DFT results

amorphous Si3N4 with surface densities of 4.3 NH2 and 4.3 NH per nm², reaction [C4H10O3Si]H* + HfCp(NMe2)3 → [C4H10O3Si]Hf(C5H5)(NMe2)2* + HNMe2 (HfCp(NMe2)3 = (cyclopentadienyl)tris(dimethylamido)hafnium) at a full inhibitor layer of butyltrihydroxysilane (bound by Si(nBu)(OH)3 + NH2* → SiC4H11O3* + NH3; 3.4 per nm²), supercell area 1.16 nm², p_gas = 10 Pa
functional: transition-state theory on optB88-vdW//r2SCAN+rVV10
remark: not checked against measurements; an unconfirmed saddle; its edge-sharing tetrahedra may be unusually reactive; one patch of a glass that a learned potential made; the separated products may be too high; the slab has a lower form; with estimated vibrations
base-10 logarithm of the per-site net rate in s⁻¹ at 150 °C, assuming no competing reactions: -4.2
base-10 logarithm of the per-site net rate in s⁻¹ at 250 °C, assuming no competing reactions: -4.6
base-10 logarithm of the per-site net rate in s⁻¹ at 350 °C, assuming no competing reactions: -4.8

clean copper (111) surface, reaction Zr(NMe2)4 → Zr(NMe2)3* + NMe2* (Zr(NMe2)4 = tetrakis(dimethylamido)zirconium) at a full inhibitor layer of acetylacetone (enol) (bound by Hacac → C5H7O2* + ½ H2; 2.7 per nm²), supercell area 1.48 nm², p_gas = 10 Pa
functional: transition-state theory on optB88-vdW//r2SCAN+rVV10
remark: not checked against measurements; a higher saddle may lie on the way; a product has no bond to the surface, and might desorb; from a constrained structure, not a true saddle; includes a rearrangement of the surface; the inhibitors move aside, over an unknown barrier; with estimated vibrations
base-10 logarithm of the per-site net rate in s⁻¹ at 150 °C, assuming no competing reactions: -6.8
base-10 logarithm of the per-site net rate in s⁻¹ at 250 °C, assuming no competing reactions: -6.7
base-10 logarithm of the per-site net rate in s⁻¹ at 350 °C, assuming no competing reactions: -6.5

a-Al2O3 with an OH site density of 7.2 sites/nm², reaction MoCl5 → MoCl4* + Cl* at a full inhibitor layer of 1,2,4-triazole (bound by triazole + OH* → C2H2N3* + H2O; 2.7 per nm²), supercell area 1.11 nm², p_gas = 10 Pa
functional: transition-state theory on HSE06-D3(BJ)//r2SCAN+rVV10
remark: not checked against measurements; from a constrained structure, not a true saddle; one patch of a glass that a learned potential made; the product can fall back, so it assumes a further step that takes 1 s; the slab has a lower form; the top may be a constrained point on the way into the layer; with estimated vibrations
base-10 logarithm of the per-site net rate in s⁻¹ at 250 °C, assuming no competing reactions: -1.1
base-10 logarithm of the per-site net rate in s⁻¹ at 400 °C, assuming no competing reactions: -1.5
base-10 logarithm of the per-site net rate in s⁻¹ at 550 °C, assuming no competing reactions: -3.7

bare TiN(100), reaction InMe3 → C3H8In* + H* (by C-H scission, on the surface's metal atoms; InMe3 = trimethylindium), 1.16 nm² cell, gas at 10 Pa
functional: transition-state theory on r2SCAN+rVV10
remark: this method missed its lab check on sticking probabilities; assumes that the H is carried off; with estimated vibrations
base-10 logarithm of the per-site net rate in s⁻¹ at 150 °C, assuming no competing reactions: -7.4
base-10 logarithm of the per-site net rate in s⁻¹ at 250 °C, assuming no competing reactions: -4.3
base-10 logarithm of the per-site net rate in s⁻¹ at 350 °C, assuming no competing reactions: -3.8
base-10 logarithm of the per-site net rate in s⁻¹ at 450 °C, assuming no competing reactions: -3.4

clean (001) surface of C54-type TiSi2, reaction Ru(tmm)(CO)3 → Ru(tmm)(CO)2* + CO* (Ru(tmm)(CO)3 = tricarbonyl(trimethylenemethane)ruthenium) at a full inhibitor layer of 3-hexyne (bound by hexyne → C6H9* + H*; 2.6 per nm²), less one molecule per cell,, supercell area 1.57 nm², p_gas = 10 Pa
functional: transition-state theory on rev-vdW-DF2//r2SCAN+rVV10
remark: not checked against measurements; other bonds change too; the product can fall back, so it assumes a further step that takes 1 s; the slab has a lower form; with estimated vibrations
base-10 logarithm of the per-site net rate in s⁻¹ at 150 °C, assuming no competing reactions: 0.1
base-10 logarithm of the per-site net rate in s⁻¹ at 250 °C, assuming no competing reactions: -2.9
base-10 logarithm of the per-site net rate in s⁻¹ at 350 °C, assuming no competing reactions: -4.8

hydroxylated monoclinic ZrO2(-111), with 4.5 bridging OH per nm², reaction [C5H13O2Si]* + Ru(EtCp)2 → EtCp* + [C5H13O2Si]Ru(EtCp)* (Ru(EtCp)2 = bis(ethylcyclopentadienyl)ruthenium) at a full inhibitor layer of trimethoxy(propyl)silane (bound by Si(nPr)(OMe)3 + H* → SiC5H13O2* + CH4O; 2.3 per nm²), 1.33 nm² cell, gas at 10 Pa
functional: transition-state theory on rev-vdW-DF2//r2SCAN+rVV10
remark: not checked against measurements; from a constrained structure, not a true saddle; the final products' energy is unknown; with estimated vibrations
base-10 logarithm of the per-site net rate in s⁻¹ at 150 °C, assuming no competing reactions: -59.9
base-10 logarithm of the per-site net rate in s⁻¹ at 250 °C, assuming no competing reactions: -48.8
base-10 logarithm of the per-site net rate in s⁻¹ at 350 °C, assuming no competing reactions: -41.3

clean ruthenium (0001) surface, reaction [C6H17N2Si]* + Ta(NMe2)5 → NMe2* + [C6H17N2Si]Ta(NMe2)4* (Ta(NMe2)5 = pentakis(dimethylamido)tantalum) at a full inhibitor layer of bis(dimethylamino)dimethylsilane (bound by SiMe2(NMe2)2 → SiC6H17N2* + ½ H2; 1.9 per nm²), less one molecule per cell,, supercell area 1.57 nm², p_gas = 10 Pa
functional: transition-state theory on optB88-vdW//r2SCAN+rVV10
remark: not checked against measurements; a structure isn't fully relaxed; from a constrained structure, not a true saddle; the final products' energy is unknown; with estimated vibrations
base-10 logarithm of the per-site net rate in s⁻¹ at 150 °C, assuming no competing reactions: -27.5
base-10 logarithm of the per-site net rate in s⁻¹ at 250 °C, assuming no competing reactions: -23.3
base-10 logarithm of the per-site net rate in s⁻¹ at 350 °C, assuming no competing reactions: -20.6

amorphous HfO2 with 6.7 OH per nm², reaction [C2H5O]* + Ru(EtCp)2 → EtCp* + [C2H5O]Ru(EtCp) (Ru(EtCp)2 = bis(ethylcyclopentadienyl)ruthenium) at a full inhibitor layer of ethanol (bound by EtOH + OH* → C2H5O* + H2O; 5.9 per nm²), less one molecule per cell,, 1.19 nm² cell, gas at 10 Pa
functional: transition-state theory on r2SCAN+rVV10
remark: not checked against measurements; from a constrained structure, not a true saddle; one patch of a glass that a learned potential made; the final products' energy is unknown; with estimated vibrations
base-10 logarithm of the per-site net rate in s⁻¹ at 150 °C, assuming no competing reactions: -56.8
base-10 logarithm of the per-site net rate in s⁻¹ at 250 °C, assuming no competing reactions: -46.3
base-10 logarithm of the per-site net rate in s⁻¹ at 350 °C, assuming no competing reactions: -39.2